{"formula": "CaMgCu", "sg": "P-62m", "case": "(10-10) surface, 6.5 Å film", "xc": "r2SCAN", "density of states within about 0.2 eV of the Fermi level [states/eV per atom]": 0.583}
{"formula": "(10-10) MoIr3 surface", "sg": "P6_3/mmc", "case": "slab thickness = 9.5 Å", "xc": "HSE06", "density of states within about 0.2 eV of the Fermi level [states/eV per atom]": 0.460}
{"formula": "Nb2WMo6", "sg": "C2/m", "case": "(100) surface, 12.1 Å film", "xc": "HSE06", "density of states within about 0.2 eV of the Fermi level [states/eV per atom]": 0.484}
{"formula": "CrIr", "sg": "P4/mmm", "case": "(101) surface, 6.4 Å film", "xc": "PBEsol+SOC", "remark": "doubtful", "density of states within about 0.2 eV of the Fermi level [states/eV per atom]": 1.194, "largest spin moment on one atom [μB]": 1.579, "largest orbital moment on one atom, in size [μB]": 0.061}